Relaxed structures from a DFT study of Mg on Hf's site next to a vacancy of O in HfZrO4 (Pc)

They can include metastable forms and reference structures, such as a clean host or a free molecule. Learned potentials proposed many of the starting structures, and made any amorphous part.

A periodic cell (Hf23MgO95Zr24), relaxed in HSE06:
143
Lattice="-5.2731 -10.1022 5.0861 -5.25 5.0511 -10.1482 5.2808 -5.0511 -10.1641" pbc="T T T"
Zr -0.126 -1.164 -17.775
O -1.43 -4.893 -16.493
O -1.391 0.184 -16.485
O -0.72 -2.21 -15.965
Hf -2.481 -6.277 -15.24
Hf 0.182 -3.876 -15.232
Hf -2.429 -1.178 -15.225
Mg -4.901 -9.127 -15.039
O -3.833 -5.241 -13.974
O -1.194 -4.866 -13.967
O -3.803 -0.171 -13.96
O -1.168 0.172 -13.959
O -1.909 -7.241 -13.452
O -4.548 -2.871 -13.44
O 0.73 -2.857 -13.439
O -1.914 -2.183 -13.417
O -4.524 -7.918 -13.326
Zr -2.795 -8.908 -12.667
Zr -5.4 -6.268 -12.677
Zr -0.145 -6.219 -12.709
Zr -2.774 -3.874 -12.691
Zr 2.516 -3.877 -12.719
Zr -0.143 -1.187 -12.685
Zr -2.778 1.194 -12.673
O 3.852 -4.867 -11.473
O -4.045 -10.289 -11.355
O -1.408 -9.919 -11.405
O -4.033 -5.236 -11.414
O 1.225 -5.195 -11.433
O -1.405 -4.859 -11.42
O -4.044 -0.189 -11.412
O -1.423 0.176 -11.41
O -5.982 -7.245 -10.865
O -0.715 -7.224 -10.905
O -3.343 -2.858 -10.889
O 2.039 -2.828 -10.906
O -5.981 -2.206 -10.887
O -0.683 -2.194 -10.881
O -3.329 -7.911 -10.828
O -3.324 2.158 -10.848
Hf 0.206 -8.874 -10.198
Hf 2.866 -6.178 -10.171
Hf 0.202 -3.875 -10.159
Hf -2.453 -1.182 -10.15
Hf -2.456 -11.279 -10.137
Hf -5.07 -8.913 -10.123
Hf -2.445 -6.22 -10.147
Hf -5.083 -3.884 -10.143
Hf -5.074 1.18 -10.138
O -1.176 -9.866 -8.896
O -3.814 -5.225 -8.881
O 1.453 -5.216 -8.9
O -6.448 -4.883 -8.881
O -1.163 -4.871 -8.894
O 4.08 -4.9 -8.888
O -3.826 -0.197 -8.883
O -6.455 0.169 -8.881
O -1.204 0.164 -8.88
O -3.795 -10.277 -8.83
O 0.72 -7.911 -8.374
O 3.353 -7.243 -8.364
O 0.773 -2.812 -8.413
O -1.911 -2.204 -8.358
O -1.859 -12.277 -8.319
O -4.531 -7.926 -8.305
O -7.176 -7.241 -8.344
O -1.926 -7.232 -8.343
O -4.555 -2.874 -8.347
O -7.203 -2.186 -8.346
O -4.563 2.165 -8.33
Zr -0.072 -11.194 -7.78
Zr -2.781 -8.911 -7.567
Zr 2.502 -8.886 -7.606
Zr -5.425 -6.218 -7.611
Zr -0.145 -6.244 -7.618
Zr -2.783 -3.87 -7.6
Zr 2.529 -3.889 -7.648
Zr -5.436 -1.199 -7.602
Zr -0.173 -1.194 -7.593
Zr -2.8 1.184 -7.611
Zr -8.113 -3.848 -7.528
O 1.172 -10.268 -6.373
O -4.1 -10.253 -6.29
O -1.404 -10.264 -6.323
O -9.231 -5.313 -6.317
O -4.036 -5.253 -6.331
O 1.227 -5.239 -6.348
O -1.405 -4.896 -6.34
O -6.664 -4.844 -6.321
O -4.071 -0.186 -6.332
O -1.426 0.174 -6.34
O -0.763 -7.343 -5.865
O -3.331 -7.948 -5.761
O 1.903 -7.907 -5.803
O -5.986 -7.229 -5.812
O -3.369 -2.855 -5.815
O -8.826 -2.777 -5.842
O 1.921 -2.843 -5.845
O -6.04 -2.229 -5.81
O -0.734 -2.218 -5.828
O -3.347 2.193 -5.786
Hf 0.177 -8.945 -5.055
Hf -7.731 -6.218 -5.06
Hf -2.455 -6.226 -5.068
Hf -5.09 -3.886 -5.065
Hf 0.205 -3.864 -5.073
Hf -2.46 -1.184 -5.067
Hf -2.643 -11.214 -4.96
Hf -5.144 -8.884 -5.045
O -1.243 -9.912 -3.816
O -3.814 -5.214 -3.81
O -6.454 -4.881 -3.796
O -1.176 -4.884 -3.824
O -3.837 -0.185 -3.813
O -1.196 0.178 -3.83
O -3.888 -10.23 -3.75
O -9.046 -5.295 -3.711
O -1.873 -12.31 -3.373
O -4.559 -7.889 -3.262
O -7.169 -7.269 -3.261
O -1.921 -7.22 -3.27
O -4.562 -2.859 -3.274
O 0.719 -2.846 -3.284
O -1.916 -2.185 -3.29
Zr -2.787 -8.874 -2.496
Zr -5.432 -6.221 -2.513
Zr -0.145 -6.227 -2.536
Zr -2.778 -3.846 -2.534
Zr -0.135 -1.139 -2.497
O -1.432 -9.923 -1.255
O -4.046 -5.213 -1.264
O -1.411 -4.868 -1.269
O -4.063 -10.282 -1.242
O -3.367 -7.888 -0.733
O -5.992 -7.226 -0.696
O -3.353 -2.822 -0.745
O -0.716 -2.197 -0.729
Hf -2.47 -11.268 0.021
Hf -5.105 -8.925 0.004
Hf -2.438 -6.228 -0.003
O -3.83 -5.204 1.243
O -3.841 -10.24 1.283
O -4.583 -7.889 1.776

A periodic cell (Hf23MgO95Zr24, charge -1, net moment 1 μB), relaxed in HSE06:
143
Lattice="-5.2731 -10.1022 5.0861 -5.25 5.0511 -10.1482 5.2808 -5.0511 -10.1641" pbc="T T T"
Zr -0.128 -1.153 -17.794
O -1.417 -4.887 -16.489
O -1.384 0.186 -16.49
O -0.707 -2.2 -15.958
Hf -2.467 -6.266 -15.233
Hf 0.19 -3.871 -15.225
Hf -2.426 -1.177 -15.228
Mg -4.94 -9.025 -15.067
O -3.819 -5.232 -13.965
O -1.181 -4.866 -13.958
O -3.804 -0.176 -13.957
O -1.173 0.176 -13.963
O -1.905 -7.238 -13.436
O -4.546 -2.872 -13.424
O 0.722 -2.863 -13.426
O -1.915 -2.181 -13.418
O -4.52 -7.918 -13.311
Zr -2.795 -8.916 -12.679
Zr -5.401 -6.264 -12.688
Zr -0.141 -6.227 -12.696
Zr -2.773 -3.875 -12.687
Zr 2.52 -3.875 -12.692
Zr -0.141 -1.185 -12.69
Zr -2.779 1.193 -12.674
O 3.817 -4.93 -11.485
O -4.037 -10.292 -11.377
O -1.4 -9.921 -11.411
O -4.032 -5.241 -11.41
O 1.21 -5.205 -11.422
O -1.408 -4.866 -11.414
O -4.039 -0.193 -11.408
O -1.411 0.176 -11.414
O -5.973 -7.239 -10.855
O -0.707 -7.235 -10.884
O -3.338 -2.861 -10.879
O 1.998 -2.847 -10.878
O -5.974 -2.204 -10.876
O -0.69 -2.195 -10.88
O -3.32 -7.924 -10.82
O -3.322 2.159 -10.846
Hf 0.2 -8.907 -10.17
Hf 2.851 -6.198 -10.16
Hf 0.194 -3.875 -10.152
Hf -2.448 -11.273 -10.144
Hf -5.071 -8.917 -10.135
Hf -2.442 -6.228 -10.144
Hf -5.081 -3.887 -10.143
Hf -2.446 -1.18 -10.149
Hf -5.072 1.174 -10.133
O -3.811 -10.279 -8.855
O -1.186 -9.894 -8.893
O -3.813 -5.227 -8.878
O 1.441 -5.231 -8.895
O -6.445 -4.885 -8.878
O -1.175 -4.871 -8.888
O 4.064 -4.886 -8.898
O -3.814 -0.193 -8.876
O -6.446 0.166 -8.874
O -1.186 0.166 -8.887
O 0.714 -7.917 -8.355
O 3.354 -7.247 -8.354
O 0.74 -2.852 -8.374
O -1.912 -2.196 -8.355
O -1.901 -12.269 -8.323
O -4.55 -7.922 -8.318
O -7.185 -7.235 -8.333
O -1.922 -7.225 -8.331
O -4.551 -2.875 -8.343
O -7.189 -2.191 -8.339
O -4.558 2.169 -8.329
Zr -0.126 -11.256 -7.676
Zr -2.78 -8.915 -7.593
Zr 2.495 -8.905 -7.605
Zr -5.421 -6.225 -7.602
Zr -0.14 -6.237 -7.611
Zr -2.779 -3.868 -7.602
Zr 2.522 -3.886 -7.647
Zr -5.425 -1.198 -7.595
Zr -0.154 -1.194 -7.606
Zr -2.791 1.189 -7.605
Zr -8.105 -3.857 -7.538
O -4.072 -10.27 -6.314
O 1.186 -10.271 -6.347
O -1.428 -10.038 -6.339
O -9.242 -5.306 -6.328
O -4.032 -5.243 -6.33
O 1.234 -5.235 -6.343
O -1.402 -4.877 -6.337
O -6.657 -4.848 -6.321
O -4.058 -0.182 -6.328
O -1.415 0.173 -6.345
O -3.338 -7.923 -5.779
O 1.912 -7.906 -5.8
O -0.73 -7.28 -5.822
O -5.985 -7.236 -5.802
O -3.356 -2.854 -5.81
O 1.927 -2.853 -5.816
O -8.712 -2.804 -5.832
O -5.999 -2.208 -5.793
O -0.719 -2.206 -5.82
O -3.342 2.19 -5.782
Hf -5.112 -8.902 -5.06
Hf 0.178 -8.936 -5.065
Hf -7.74 -6.209 -5.065
Hf -2.447 -6.225 -5.068
Hf -5.084 -3.882 -5.063
Hf 0.203 -3.863 -5.068
Hf -2.451 -1.179 -5.064
Hf -2.532 -11.238 -5.024
O -3.845 -10.262 -3.788
O -1.215 -9.912 -3.813
O -3.816 -5.221 -3.804
O -6.455 -4.881 -3.799
O -1.179 -4.883 -3.813
O -3.826 -0.184 -3.802
O -1.192 0.182 -3.829
O -9.063 -5.276 -3.737
O -1.916 -12.282 -3.302
O -4.558 -7.91 -3.264
O -7.178 -7.255 -3.255
O -1.924 -7.228 -3.268
O -4.559 -2.865 -3.266
O 0.712 -2.86 -3.268
O -1.917 -2.196 -3.293
Zr -2.783 -8.901 -2.516
Zr -5.429 -6.231 -2.519
Zr -0.15 -6.234 -2.531
Zr -2.778 -3.852 -2.525
Zr -0.14 -1.143 -2.493
O -4.052 -10.286 -1.258
O -1.424 -9.917 -1.255
O -4.049 -5.229 -1.255
O -1.416 -4.878 -1.259
O -3.36 -7.899 -0.735
O -5.994 -7.24 -0.71
O -3.356 -2.841 -0.734
O -0.717 -2.215 -0.721
Hf -2.461 -11.273 0.017
Hf -5.094 -8.929 0.003
Hf -2.45 -6.235 0.013
O -3.841 -10.259 1.269
O -3.822 -5.214 1.268
O -4.582 -7.907 1.779

A periodic cell (Hf23MgO95Zr24, charge -2), relaxed in HSE06:
143
Lattice="-5.2731 -10.1022 5.0861 -5.25 5.0511 -10.1482 5.2808 -5.0511 -10.1641" pbc="T T T"
Zr -0.13 -1.135 -17.816
O -1.406 -4.879 -16.489
O -1.382 0.187 -16.498
O -0.7 -2.193 -15.954
Hf -2.458 -6.253 -15.235
Hf 0.199 -3.863 -15.219
Hf -2.424 -1.179 -15.233
Mg -5.02 -8.875 -15.096
O -3.816 -5.228 -13.967
O -1.176 -4.863 -13.954
O -3.805 -0.18 -13.957
O -1.177 0.18 -13.968
O -1.907 -7.234 -13.433
O -4.548 -2.875 -13.418
O 0.717 -2.864 -13.415
O -1.919 -2.18 -13.42
O -4.519 -7.923 -13.276
Zr -2.8 -8.92 -12.691
Zr -5.411 -6.258 -12.707
Zr -0.139 -6.231 -12.689
Zr -2.775 -3.874 -12.687
Zr 2.53 -3.859 -12.656
Zr -0.139 -1.181 -12.696
Zr -2.781 1.192 -12.678
O 3.779 -4.997 -11.499
O -4.035 -10.293 -11.393
O -1.395 -9.919 -11.415
O -4.035 -5.245 -11.414
O 1.189 -5.21 -11.412
O -1.417 -4.87 -11.41
O -4.036 -0.195 -11.408
O -1.406 0.176 -11.42
O -5.968 -7.235 -10.85
O -0.704 -7.242 -10.874
O -3.338 -2.863 -10.876
O 1.959 -2.863 -10.854
O -5.966 -2.204 -10.873
O -0.699 -2.194 -10.882
O -3.324 2.162 -10.85
O -3.312 -7.936 -10.808
Hf -2.439 -11.267 -10.153
Hf 2.832 -6.217 -10.152
Hf -2.444 -1.178 -10.152
Hf -5.072 -8.917 -10.147
Hf 0.197 -8.934 -10.149
Hf -2.443 -6.237 -10.143
Hf -5.083 -3.892 -10.147
Hf 0.178 -3.878 -10.147
Hf -5.07 1.171 -10.132
O -3.821 -10.284 -8.874
O -1.19 -9.913 -8.881
O -3.815 -5.23 -8.88
O 1.424 -5.239 -8.89
O -6.443 -4.888 -8.877
O -1.188 -4.872 -8.882
O 4.041 -4.868 -8.908
O -3.807 -0.19 -8.873
O -6.43 0.163 -8.87
O -1.187 0.173 -8.894
O -1.926 -12.272 -8.352
O 3.356 -7.246 -8.35
O 0.719 -2.87 -8.353
O -1.913 -2.192 -8.359
O -4.56 -7.924 -8.325
O 0.712 -7.911 -8.349
O -7.19 -7.233 -8.328
O -1.922 -7.222 -8.324
O -4.549 -2.875 -8.345
O -7.183 -2.192 -8.338
O -4.555 2.177 -8.332
Zr -0.178 -11.329 -7.573
Zr -2.779 -8.926 -7.609
Zr 2.491 -8.916 -7.609
Zr -5.421 -6.233 -7.597
Zr -0.144 -6.237 -7.606
Zr -2.78 -3.867 -7.605
Zr 2.51 -3.888 -7.645
Zr -5.416 -1.196 -7.594
Zr -0.145 -1.186 -7.619
Zr -2.787 1.197 -7.604
Zr -8.105 -3.86 -7.545
O -4.055 -10.278 -6.334
O 1.203 -10.265 -6.348
O -1.433 -9.949 -6.336
O -9.25 -5.296 -6.342
O -4.034 -5.235 -6.333
O 1.233 -5.232 -6.341
O -1.405 -4.87 -6.333
O -6.658 -4.847 -6.324
O -4.052 -0.177 -6.325
O -1.41 0.175 -6.349
O -3.346 -7.909 -5.792
O 1.911 -7.903 -5.799
O -0.717 -7.258 -5.801
O -5.988 -7.238 -5.798
O 1.929 -2.86 -5.798
O -8.664 -2.801 -5.838
O -3.352 -2.848 -5.813
O -5.982 -2.196 -5.788
O -0.712 -2.199 -5.82
O -3.341 2.191 -5.785
Hf -2.451 -11.288 -5.059
Hf -5.092 -8.916 -5.071
Hf 0.175 -8.946 -5.074
Hf -7.755 -6.197 -5.071
Hf -2.445 -6.229 -5.068
Hf -5.083 -3.877 -5.066
Hf 0.197 -3.859 -5.065
Hf -2.446 -1.172 -5.06
O -3.842 -10.269 -3.8
O -1.22 -9.889 -3.802
O -9.08 -5.259 -3.758
O -3.819 -5.218 -3.809
O -6.459 -4.876 -3.806
O -1.18 -4.885 -3.81
O -3.815 -0.179 -3.793
O -1.182 0.181 -3.827
O -1.947 -12.265 -3.256
O -4.559 -7.909 -3.276
O -7.19 -7.242 -3.256
O -1.931 -7.225 -3.263
O -4.56 -2.865 -3.269
O 0.707 -2.868 -3.26
O -1.916 -2.211 -3.304
Zr -2.789 -8.92 -2.535
Zr -5.43 -6.233 -2.529
Zr -0.155 -6.242 -2.531
Zr -2.78 -3.857 -2.524
Zr -0.143 -1.147 -2.486
O -4.047 -10.289 -1.264
O -1.422 -9.914 -1.254
O -4.055 -5.238 -1.261
O -1.421 -4.883 -1.256
O -3.357 -7.904 -0.735
O -5.997 -7.249 -0.731
O -3.363 -2.849 -0.74
O -0.721 -2.23 -0.714
Hf -2.457 -11.274 0.013
Hf -5.089 -8.929 0.001
Hf -2.457 -6.236 0.018
O -3.838 -10.266 1.259
O -3.792 -5.188 1.254
O -4.581 -7.912 1.775

A periodic cell (Hf23MgO95Zr24, charge -1, net moment 1 μB), relaxed in HSE06:
143
Lattice="-5.2731 -10.1022 5.0861 -5.25 5.0511 -10.1482 5.2808 -5.0511 -10.1641" pbc="T T T"
Zr -0.133 -1.109 -17.861
O -1.375 0.199 -16.555
O -1.402 -4.869 -16.492
O -0.696 -2.18 -15.978
Hf 0.18 -3.862 -15.25
Hf -2.415 -1.174 -15.258
Hf -2.441 -6.236 -15.227
Mg -4.953 -8.805 -15.083
O -3.801 -5.22 -13.956
O -1.166 -4.859 -13.954
O -3.802 -0.184 -13.967
O -1.18 0.182 -13.986
O -1.888 -7.229 -13.424
O -4.542 -2.871 -13.407
O 0.716 -2.878 -13.414
O -1.907 -2.178 -13.436
O -4.508 -7.894 -13.279
Zr -2.787 -8.913 -12.682
Zr -5.392 -6.243 -12.663
Zr -0.139 -6.24 -12.692
Zr -2.764 -3.862 -12.686
Zr 2.464 -3.846 -12.714
Zr -0.145 -1.174 -12.694
Zr -2.772 1.176 -12.688
O -4.036 -10.29 -11.409
O -1.391 -9.92 -11.41
O -4.017 -5.233 -11.4
O 1.269 -5.25 -11.417
O -1.384 -4.868 -11.412
O -4.036 -0.175 -11.409
O -1.404 0.177 -11.416
O -0.691 -7.24 -10.869
O -3.337 -2.853 -10.874
O 1.928 -2.9 -10.878
O -5.971 -2.194 -10.87
O -0.708 -2.195 -10.882
O -3.372 2.215 -10.902
O -3.306 -7.933 -10.808
O -5.959 -7.226 -10.833
Hf -2.443 -11.271 -10.156
Hf -5.063 -8.919 -10.152
Hf 0.182 -3.882 -10.159
Hf 0.183 -8.953 -10.142
Hf 2.777 -6.258 -10.135
Hf -2.435 -6.231 -10.137
Hf -5.084 -3.883 -10.134
Hf -2.445 -1.179 -10.138
Hf -5.08 1.193 -10.137
O 4.03 -4.867 -9.052
O -3.829 -10.29 -8.88
O -1.192 -9.935 -8.868
O -3.819 -5.232 -8.875
O 1.401 -5.242 -8.889
O -6.445 -4.886 -8.869
O -1.199 -4.868 -8.88
O -3.818 -0.157 -8.887
O -6.446 0.183 -8.874
O -1.183 0.177 -8.867
O -1.939 -12.285 -8.375
O 0.71 -7.915 -8.35
O 0.711 -2.868 -8.363
O -4.554 2.201 -8.351
O -4.562 -7.933 -8.322
O -7.201 -7.237 -8.331
O -1.923 -7.229 -8.325
O 3.338 -7.23 -8.346
O -4.542 -2.863 -8.347
O -7.176 -2.187 -8.342
O -1.92 -2.18 -8.341
Zr 2.5 -3.875 -7.67
Zr -2.782 -8.93 -7.606
Zr 2.477 -8.921 -7.611
Zr -5.429 -6.245 -7.591
Zr -0.152 -6.24 -7.608
Zr -2.784 -3.87 -7.607
Zr -5.419 -1.188 -7.602
Zr -0.14 -1.188 -7.605
Zr -2.784 1.196 -7.587
Zr -0.17 -11.344 -7.545
Zr -8.103 -3.851 -7.545
O 1.24 -5.237 -6.352
O -4.042 -10.296 -6.334
O 1.208 -10.261 -6.338
O -1.417 -9.914 -6.32
O -9.357 -5.214 -6.333
O -4.048 -5.227 -6.332
O -6.69 -4.867 -6.32
O -1.407 -4.867 -6.334
O -4.053 -0.174 -6.339
O -1.415 0.176 -6.281
O -0.778 -12.363 -5.871
O -3.353 -7.907 -5.797
O 1.915 -7.901 -5.8
O -6.001 -7.25 -5.79
O -0.713 -7.24 -5.793
O -3.344 -2.851 -5.801
O 1.927 -2.86 -5.821
O -8.593 -2.795 -5.831
O -5.957 -2.185 -5.79
O -0.706 -2.197 -5.796
O -3.351 2.189 -5.785
Hf -2.413 -11.318 -5.072
Hf -5.081 -8.924 -5.065
Hf 0.18 -8.924 -5.066
Hf -7.769 -6.193 -5.063
Hf -2.449 -6.231 -5.066
Hf -5.093 -3.876 -5.064
Hf 0.197 -3.884 -5.088
Hf -2.452 -1.202 -5.042
O -3.827 -10.285 -3.806
O -1.187 -9.933 -3.808
O -9.075 -5.234 -3.76
O -3.824 -5.229 -3.807
O -6.459 -4.873 -3.8
O -1.184 -4.887 -3.809
O -3.827 -0.175 -3.81
O -1.187 0.21 -3.659
O -4.556 -7.919 -3.275
O -7.2 -7.24 -3.266
O -1.926 -7.24 -3.268
O -4.55 -2.867 -3.268
O 0.708 -2.885 -3.284
O -1.917 -2.211 -3.281
O -1.926 -12.272 -3.25
Zr -2.79 -8.931 -2.535
Zr -5.431 -6.244 -2.532
Zr -0.153 -6.239 -2.527
Zr -2.788 -3.876 -2.528
Zr -0.095 -1.21 -2.503
O -4.052 -10.283 -1.259
O -4.055 -5.256 -1.259
O -1.413 -4.861 -1.252
O -1.42 -9.91 -1.249
O -3.367 -7.912 -0.732
O -6.004 -7.261 -0.739
O -3.359 -2.896 -0.716
O -0.746 -2.134 -0.712
Hf -2.458 -11.278 0.012
Hf -5.09 -8.925 0.024
Hf -2.465 -6.238 0.019
O -3.84 -10.279 1.262
O -3.818 -5.212 1.27
O -4.554 -7.889 1.76
